| Compound | Space group | Functional | Remark | E_mix (ref. BaHN and CaHN, both I4mm) [meV/atom] |
|---|---|---|---|---|
| tetragonal Ba3CaH4N4 | I4mm, no. 107 | DFT-PBEsol | doubtful: the cell and its end members may not have kept one structure | 39.41 |
| BaCaH2N2 | I41md | TPSS | doubtful: the cell and its end members may not have kept one structure | 58.87 |